Calculated properties

S in place of one Ni atom in the top plane of the Ni-terminated δ-Ni2Si(100) surface, axes b < a < c, S relaxes off the site
functional: r²SCAN+rVV10 on rescaled rev-vdW-DF2 geometries
remark: the same calculation in rev-vdW-DF2 missed its lab check on pure metals; run without spin, though it may be magnetic; metastable, as the impurity lies lower away from the site
segregation energy ΔE<sub>seg</sub> referenced to a like site 4.4 Å beneath the surface (negative values favour this site): -4.13 eV

interstitial H near the interface of Al2O3 on 4H-SiC(0001), 2.0 Å into the amorphous Al2O3 from interface 1, the Si face, (0001), of 4H-SiC against Al2O3, bonded to 1 O at charge +1, bonded to 2 Al at charge -1
functional: hybrid DFT (HSE06)
remark: one site in one model; shallow levels aren't counted
lowest-formation-energy charge state with the Fermi level at the valence band edge of 4H-SiC: 1 e
stable defect charge in the n-type limit (E<sub>F</sub> = E<sub>CBM</sub>) of 4H-SiC: -1 e

gas-phase dissociative ionization e⁻ + SiH3(NHtBu) → SiH3⁺ + NHtBu + 2 e⁻
functional: PBE0-D3(BJ)//ωB97X-D3(BJ)
remark: not checked against measurements
thermochemical threshold E<sub>th</sub>(0 K): 12.13 eV

Te-substituted 4H-SiC (P63mc, 6.25% of C atoms replaced, dopant density 3.0×10²¹ cm⁻³), neutral dopant in a periodic supercell, hexagonal site with 4 Si neighbors, undoped r2SCAN lattice parameters, 3m site symmetry, without SOC
functional: HSE06 on r²SCAN geometries
remark: not checked against measurements; another form is close in energy, and other methods may prefer it; the valence band edge is ill-defined
dopant-induced energy shift of the lowest-lying state split from the valence-band edge: -0.456 eV
lowest-sublevel spectral weight of the split valence band edge E<sub>v</sub>: 58 %
energy shift upon doping of the second-lowest component of the split valence band maximum: 1.156 eV
spectral weight of the second-lowest sublevel of the split valence band edge: 34 %

amorphous SiO<sub>2</sub> with 4.1×10¹⁴ OH/cm², MoCl5 adsorbed on a full inhibitor layer of butyl(dimethylamino)dimethylsilane (bound by SiMe2(nBu)(NMe2) + H* → SiC6H15* + C2H7N; 2.1 per nm²), 1.45 nm² of surface per supercell
functional: transition-state theory on r²SCAN+rVV10
remark: not checked against measurements; one patch of a glass that a learned potential made; the slab has a lower form; with estimated vibrations
activation energy for molecular desorption from the Arrhenius equation at 400 °C: 0.53 eV
log10 of the prefactor of molecular desorption in s⁻¹ at 400 °C: 16.5
log10 of the first-order rate constant for molecular desorption in s⁻¹ at 250 °C: 11.4
log10 of the first-order rate constant for molecular desorption in s⁻¹ at 400 °C: 12.6

P in place of one Ti atom 3.8 Å below the Si/Ti-terminated Ti5Si3(0001) surface
functional: rev-vdW-DF2
P height above the topmost atoms of the clean surface: -3.86 angstrom
off-site displacement of P: 0.43 angstrom
shortest d(P–Ti): 2.43 angstrom
shortest d(P–Si): 2.44 angstrom
net Bader charge of P: -1.03 e
largest shift in a host atom's position: 0.27 angstrom

amorphous Al<sub>2</sub>SiO<sub>5</sub> network, reaction Si-O + H2O → Si-OH + H-O of one molecule with one Si-O bond, at one 1.66 Å bond picked as typical, with the attacked Si bonded to 4 O, and the leaving O to 1 Si and 2 Al at angles of 106° and 116° to the bond, before the molecule comes
functional: r²SCAN+rVV10
remark: a learned potential made the glass
QTAIM charge of the attacked Si center: 3.22 e
QTAIM charge of the leaving O atom: -1.66 e

bare a-HfO<sub>2</sub> slab, reaction Hf* + WCl6(g) → [1 W in Hf's place, with 2 Cl adsorbed]* + HfCl4(g) at a top Hf atom (originally bonded to 5 O), periodic surface cell, 1.19 nm² in area
functional: r²SCAN+rVV10
remark: not checked against measurements; one patch of a glass that a learned potential made
conversion reaction energy: -3.42 eV

HN(CH<sub>3</sub>)<sub>2</sub>* → N(CH<sub>3</sub>)<sub>2</sub>* + H* on Ni/Si-terminated NiSi(111)
functional: harmonic transition-state theory on r²SCAN+rVV10//rev-vdW-DF2
remark: the same calculation in rev-vdW-DF2 missed its lab check on barriers
lg(k<sub>fwd</sub>/s⁻¹) at 200 °C: 5.5
lg(k<sub>fwd</sub>/s⁻¹) at 300 °C: 6.9
lg(k<sub>fwd</sub>/s⁻¹) at 400 °C: 7.8
lg(k<sub>rev</sub>/s⁻¹) at 300 °C, site-normalised, unit coverages: 1.8
log10 of the reactive sticking coefficient at 300 °C: 0.0

ZnInGaO<sub>4</sub> (indium gallium zinc oxide) (space group #160), Co-on-Zn substitution
functional: hybrid DFT (HSE06)
remark: this method missed its lab check on levels
0–0 transition energy for hole capture starting from charge state 0: 1.62 eV
lattice relaxation energy for hole capture by the 0 charge state: 1.00 eV
mean phonon energy E<sub>ph</sub> for capture of a hole by the 0 charge state: 64 meV
lower bound on the Huang–Rhys factor S for hole capture in charge state 0: 15.5
classical nonradiative hole-trapping barrier (defect charge 0 before capture): 0.09 eV

Li2CdPb (space group Fm-3m), r2SCAN structure
functional: PBEsol + Boltzmann transport with a constant mean free path
remark: not checked against measurements
relative resistivity change in a transverse magnetic field (orbital effect, averaged over three axes, B times mean free path of 100 T nm): 1.2 %
relative resistivity change in a transverse magnetic field (orbital effect, averaged over three axes, B times mean free path of 1000 T nm): 39 %
orbital LMR at B × MFP = 100 T nm (mean of three axes): 0.84 %
orbital LMR at B × MFP = 1000 T nm (mean of three axes): 19 %

InCuPt<sub>2</sub> (space group #123), (001) single crystal, in-plane transport perpendicular to [100], fully diffuse surface scattering (p = 0)
functional: r²SCAN + a Boltzmann size-effect model
remark: not checked against measurements; its bulk resistivity comes from a calculation that missed its lab check
ρ<sub>film</sub> (5 nm, 295 K): 24.6 μΩ-cm
ρ<sub>film</sub> (10 nm, 295 K): 17.9 μΩ-cm
ρ<sub>film</sub> (20 nm, 295 K): 13.8 μΩ-cm